Calculated properties

According to r2SCAN meta-GGA, ZnAg6Al in P-6m2 (on the lattice of MgAg6Al) has a resistivity ρ at 300 K of 8.1 micro-ohm cm.

According to r2SCAN meta-GGA, La2Zn2I (lanthanum zinc iodide) in P-6m2 has a resistivity ρ at 300 K of 147.0 micro-ohm cm.

According to r2SCAN meta-GGA, the Ti-Ta-Mo compound TiTaMo2 in Pmmm has a resistivity ρ at 300 K of 17.8 micro-ohm cm.

According to r2SCAN meta-GGA, the Sc-Ni-Al compound ScNiAl2 in Cmcm has a resistivity ρ at 300 K of 17.1 micro-ohm cm.

According to r2SCAN meta-GGA, Sc2SeS in R-3m has a resistivity ρ at 300 K of 48.0 micro-ohm cm.

According to DFT (PBEsol), the Ca-Ag-In compound CaAg5In in I-4m2 has a resistivity ρ at 300 K of 14.0 micro-ohm cm.

According to r2SCAN meta-GGA, CoNi3Si8 (cobalt nickel silicide) in Pm-3m (-1.5% uniaxial strain along [110]) has a resistivity ρ at 300 K of 7.5 micro-ohm cm.

At the DFT (PBEsol) level, the Pd-In-Al compound Pd2InAl in P63/mmc shows a resistivity ρ at 300 K of 7.2 micro-ohm cm.

At the r2SCAN meta-GGA level, the Nb-Ni-Al compound Nb2NiAl8 in P4/mmm shows a resistivity ρ at 300 K of 38.9 micro-ohm cm.

According to DFT (PBEsol), BaMg2AgGe (barium magnesium silver germanide) in I4mm has a resistivity ρ at 300 K of 19.9 micro-ohm cm.

At the r2SCAN meta-GGA level, the Y-Al-Sn compound Y6AlSn in P4/mmm shows a resistivity ρ at 300 K of 107.1 micro-ohm cm.

According to DFT (PBEsol), the Zr-Ti-Ag compound ZrTi3Ag4 in P4mm has a resistivity ρ at 300 K of 19.2 micro-ohm cm.

According to DFT (PBEsol), the Zr-Zn-In compound Zr4Zn3In in P4/mmm has a resistivity ρ at 300 K of 29.9 micro-ohm cm.

According to DFT (PBEsol), the Ba-Sr-Na compound Ba2SrNa in Cmmm (remark: doubtful: it relaxed to a cell whose proportions differ from the given one's by over 8%) has a resistivity ρ at 300 K of 67.5 micro-ohm cm.

According to r2SCAN meta-GGA, Ir3Co in Pm-3m (remark: doubtful: a missing or small moment may come from starting with too little spin, or none) has a resistivity ρ at 300 K of 9.5 micro-ohm cm.

According to r2SCAN meta-GGA, La3CuN3 (lanthanum copper nitride) in P4/mmm has a resistivity ρ at 300 K of 26.8 micro-ohm cm.